DFT results

- ScAl (space group Pm-3m), 0.2 at.% excess Sc: r²SCAN + dilute-defect thermodynamics (remark: this method missed its lab check on diffusion in compounds; a lower path may exist) effective activation energy at 300 °C of diffusion by the Sc interstitial, formation plus migration 4.68 eV